DFT results

Within PBEsol, CCrNTi (Cm) ((001) plane strained biaxially by +3%, remaining dimensions unchanged) is found to have a density of states N(E) averaged over approximately EF ± 0.4 eV of 0.353 states/eV per atom, a maximum local spin moment of 1.687 μ_B, an energy difference ΔE with respect to the unstrained lattice of 32.27 meV atom⁻¹ and a direction-averaged in-plane stress σip (positive for tension) of 18.32 GPa. B2Ni4Si5V4 (I4/mmm) was studied in PBE, where its enthalpy of formation equals -0.34 eV per atom. LaNaO6Ti2 (Pmm2) (at a pressure of 7.5 GPa) was studied in MACE-MPA-0 (machine-learned potential), where its V/N equals 11.5 Å³/atom. Ge2Pd6Si (P-6) (sheared by +2.25% between the [0001] and [11-20] axes) was studied in PBE, where its mean distance to the closest neighbouring atom equals 2.496 Å, its shortest Pd–X distance (X in the first shell) equals 2.445 Å and its maximum distance from Pd to its first-shell neighbors equals 3.253 Å. CoNb3S6 (P6322) was studied in PBEsol, where its density of states N(E) averaged over approximately EF ± 0.4 eV equals 0.495 states/eV per atom. Within PBE, CoNiO2 (R-3m) (-3.6% biaxial strain in the (0001) plane, other dimensions held) is found to have a magnetic moment of 0.25 Bohr magnetons per atom. Within r²SCAN, TaNbC2 (Pmmn) (remark: doubtful) is found to have a density of states N(E) averaged over approximately EF ± 0.2 eV of 0.315 states/eV per atom. Al2Cu (C2/m) (biaxially strained by -1% in the (001) plane) was studied in r²SCAN, where its maximum distance from Al to its first-shell neighbors equals 2.819 Å and its strain component in the direction normal to (001) equals 1.200 %. Within optB88-vdW, In8S2Se3Te3 (P3m1) (under uniaxial strain of -1.2% in the [1-100] direction) is found to have a V/N of 32.7 Å³/atom. Within rigid-ion Morse (force field), rutile SnO2 (P42/mnm) (+1.6% biaxial strain in the (001) plane) is found to have an energy difference ΔE with respect to the unstrained lattice of 7.558 meV atom⁻¹ and a direction-averaged in-plane stress σip (positive for tension) of 6.171 GPa. Within GFN1-xTB (tight binding), AsIn7P6 (Imm2) (under uniaxial strain of -1.5% in the [001] direction) is found to have an energy difference ΔE with respect to the unstrained lattice of 0.822 meV atom⁻¹ and a σ_uniaxial (tensile > 0) of -0.651 GPa. LaNbSi2 (Pmn2_1) was studied in PET-MAD-S 1.6 (machine-learned potential), where its minimum optical phonon frequency ω_min at the Γ point (imaginary modes negative) equals 96.51 cm^-1.